Computed values

MACE-MPA-0 (machine-learned potential) predicts that WCo5 [Cmmm, #65] (+1.2% biaxial strain in the (001) plane) has a volume of 12 Å³ per atom.